Computed values

At the PBE level, Ti$_3$Ta$_3$C$_4$N$_2$ [P4mm, tetragonal] (+3.6% shear strain between [110] and [001]) shows a mean distance to the nearest neighbour of 2.177 Å, a shortest distance from Ti to its first shell of neighbours of 2.162 Å and a longest distance from Ti to its first shell of neighbours of 2.199 Å.
At the PBEsol level, a sheet of SnHgSeTe (+1.5% biaxial strain in its plane) shows a mean distance to the nearest neighbour of 2.769 Å, a height between the outermost atoms of 4.900 Å, a shortest distance from Te to its first shell of neighbours of 2.723 Å and a longest distance from Te to its first shell of neighbours of 2.723 Å.
According to PBEsol, a two-dimensional crystal of GeSe (on the lattice of GeS) has a mean distance to the nearest neighbour of 2.521 Å, a height between the outermost atoms of 2.700 Å and a mean distance from the Se site to its 3 nearest neighbours of 2.585 Å.
According to PBE, AuCu I (+2% biaxial strain in the (001) plane, other dimensions held) has a mean distance to the nearest neighbour of 2.749 Å and a shortest distance from Cu to its first shell of neighbours of 2.749 Å.
At the PBEsol level, Al$_3$InP$_4$ [P$\bar{4}$3m, cubic] (+1% uniaxial strain along [001], other dimensions held) shows a mean distance to the nearest neighbour of 2.404 Å, a shortest distance from Al to its first shell of neighbours of 2.388 Å and a longest distance from Al to its first shell of neighbours of 2.388 Å.
At the PBEsol level, FeB-type TiSi [Pnma, orthorhombic] (+1% uniaxial strain along [010], other dimensions held) shows a mean distance to the nearest neighbour of 2.476 Å, a shortest distance from Si to its first shell of neighbours of 2.403 Å and a longest distance from Si to its first shell of neighbours of 2.739 Å.
At the PBEsol level, Pb$_2$Ti$_4$O$_9$F$_2$ [C2/m, monoclinic] (+3.38% shear strain between [010] and [100]) shows a mean distance to the nearest neighbour of 1.980 Å, a shortest distance from F to its first shell of neighbours of 2.277 Å and a longest distance from F to its first shell of neighbours of 2.581 Å.
At the LDA level, HgAg3 [Pm-3m] (on the lattice of HgTi3) shows a mean distance to the nearest neighbour of 2.855 Å and a mean distance from the Ag site to its 12 nearest neighbours of 2.855 Å.
At the PBE+D3(BJ) level, Mo$_2$S$_3$Se [P3m1, trigonal] (+2.4% shear strain between [11-20] and [0001]) shows a mean distance to the nearest neighbour of 2.420 Å, a shortest distance from Mo to its first shell of neighbours of 2.395 Å and a longest distance from Mo to its first shell of neighbours of 2.518 Å.
According to PBE, MgRuO3 [R-3] (on the lattice of MgFeO3) has a mean distance to the nearest neighbour of 1.938 Å and a mean distance from the Ru site to its 6 nearest neighbours of 1.986 Å.
At the PBEsol level, In$_4$GaAlP$_6$ [Cm, monoclinic] (+1.12% shear strain between [001] and [010]) shows a mean distance to the nearest neighbour of 2.459 Å, a shortest distance from Ga to its first shell of neighbours of 2.393 Å and a longest distance from Ga to its first shell of neighbours of 2.398 Å.
According to PBEsol, a two-dimensional crystal of CdSnS$_3$ (+0.75% biaxial strain in its plane) has a mean distance to the nearest neighbour of 2.546 Å, a height between the outermost atoms of 6.135 Å, a shortest distance from Sn to its first shell of neighbours of 2.608 Å and a longest distance from Sn to its first shell of neighbours of 2.665 Å.
At the PBE level, SnSi$_9$ [R3m, rhombohedral] (+0.75% shear strain between [11-20] and [0001]) shows a mean distance to the nearest neighbour of 2.382 Å, a shortest distance from Si to its first shell of neighbours of 2.349 Å and a longest distance from Si to its first shell of neighbours of 2.612 Å.
According to rev-vdW-DF2, AgTlTeO$_3$ [Iba2, orthorhombic] (+2.25% shear strain between [100] and [010]) has a mean distance to the nearest neighbour of 2.086 Å, a shortest distance from Te to its first shell of neighbours of 1.906 Å and a longest distance from Te to its first shell of neighbours of 1.915 Å.
According to PBEsol, Ti$_2$HfCN$_2$ [Imm2, orthorhombic] (+1% uniaxial strain along [100], other dimensions held) has a mean distance to the nearest neighbour of 2.143 Å, a shortest distance from Hf to its first shell of neighbours of 2.168 Å and a longest distance from Hf to its first shell of neighbours of 2.229 Å.
At the PBE level, VTa$_3$P$_4$ [Pmm2, orthorhombic] (on the lattice of VMo3P4) shows a mean distance to the nearest neighbour of 2.412 Å and a mean distance from the Ta site to its 6 nearest neighbours of 2.468 Å.
According to PBE, Al$_3$B$_5$C [Amm2, orthorhombic] (+3% biaxial strain in the (001) plane, other dimensions held) has a mean distance to the nearest neighbour of 1.941 Å, a shortest distance from Al to its first shell of neighbours of 2.367 Å and a longest distance from Al to its first shell of neighbours of 2.541 Å.
At the PBE+D3(BJ) level, TaTi2SnSe8 [P2/m] (+2.25% shear strain between [100] and [010]) shows a mean distance to the nearest neighbour of 2.579 Å, a shortest distance from Sn to its first shell of neighbours of 2.691 Å and a longest distance from Sn to its first shell of neighbours of 2.727 Å.
At the PBE level, BaSrZrTiO$_6$ [Pmm2, orthorhombic] (+1.5% uniaxial strain along [001], other dimensions held) shows a mean distance to the nearest neighbour of 2.125 Å, a shortest distance from Ba to its first shell of neighbours of 2.856 Å and a longest distance from Ba to its first shell of neighbours of 3.078 Å.
According to PBEsol, baddeleyite-type NbNO [P2$_1$/c, monoclinic] (+3% biaxial strain in the (001) plane, other dimensions held) has a mean distance to the nearest neighbour of 2.038 Å, a shortest distance from Nb to its first shell of neighbours of 2.020 Å and a longest distance from Nb to its first shell of neighbours of 2.279 Å.
At the PBE level, CoNiGe$_2$ [Pmc2$_1$, orthorhombic] (+2% biaxial strain in the (100) plane, other dimensions held) shows a mean distance to the nearest neighbour of 2.368 Å, a shortest distance from Ni to its first shell of neighbours of 2.375 Å and a longest distance from Ni to its first shell of neighbours of 2.945 Å.
According to PBE, NiCrO$_3$ [R3, rhombohedral] (on the lattice of FeCrO3) has a mean distance to the nearest neighbour of 1.966 Å and a mean distance from the Ni site to its 6 nearest neighbours of 2.060 Å.
According to PBEsol, Cu2InAlO4 [P-3m1] (on the lattice of Cu2GaAlO4) has a mean distance to the nearest neighbour of 1.835 Å and a mean distance from the In site to its 6 nearest neighbours of 2.074 Å.
At the PBE level, ZrNbN$_2$ [P4/mmm, tetragonal] (-3.6% biaxial strain in the (110) plane, other dimensions held) shows a mean distance to the nearest neighbour of 2.170 Å, a shortest distance from N to its first shell of neighbours of 2.170 Å and a longest distance from N to its first shell of neighbours of 2.251 Å.
According to PBEsol, NaAlSi [P4/nmm, tetragonal] (+1.5% uniaxial strain along [001], other dimensions held) has a mean distance to the nearest neighbour of 2.750 Å, a shortest distance from Na to its first shell of neighbours of 3.119 Å and a longest distance from Na to its first shell of neighbours of 3.543 Å.
At the PBE level, SrPbDySbO$_6$ [F$\bar{4}$3m, cubic] (on the lattice of SrBaDySbO6) shows a mean distance to the nearest neighbour of 2.226 Å and a mean distance from the Pb site to its 12 nearest neighbours of 2.995 Å.
At the PBEsol level, RuNi [C2/m, monoclinic] (on the lattice of RuRh) shows a mean distance to the nearest neighbour of 2.607 Å and a mean distance from the Ni site to its 12 nearest neighbours of 2.669 Å.
At the PBEsol level, Ga$_5$AlP$_6$ [P3m1, trigonal] (+2.25% shear strain between [0001] and [1-100]) shows a mean distance to the nearest neighbour of 2.353 Å, a shortest distance from Al to its first shell of neighbours of 2.355 Å and a longest distance from Al to its first shell of neighbours of 2.366 Å.
According to r2SCAN, CoNiSi$_4$ [R$\bar{3}$m, rhombohedral] (+2% biaxial strain in the (0001) plane, other dimensions held) has a mean distance to the nearest neighbour of 2.314 Å, a shortest distance from Ni to its first shell of neighbours of 2.357 Å and a longest distance from Ni to its first shell of neighbours of 2.361 Å.
At the PBEsol level, ZnSnPAs [I2$_1$2$_1$2$_1$, orthorhombic] (+1.5% uniaxial strain along [001], other dimensions held) shows a mean distance to the nearest neighbour of 2.441 Å, a shortest distance from As to its first shell of neighbours of 2.463 Å and a longest distance from As to its first shell of neighbours of 2.614 Å.
According to PBEsol, TaNb [Cmmm, orthorhombic] (on the lattice of TaMo) has a mean distance to the nearest neighbour of 2.732 Å and a mean distance from the Nb site to its 8 nearest neighbours of 2.770 Å.
At the PBE level, a sheet of Sn2SeS3 (+3% biaxial strain in its plane) shows a mean distance to the nearest neighbour of 2.657 Å, a height between the outermost atoms of 3.211 Å, a shortest distance from S to its first shell of neighbours of 2.639 Å and a longest distance from S to its first shell of neighbours of 2.646 Å.